DFT results

HSE06 run on tetragonal Ni4Fe5Mn(110) slab (space group P4mm, no. 99), slab thickness = 3.4 Å finished: total magnetic moment per atom = 2.37 μB/atom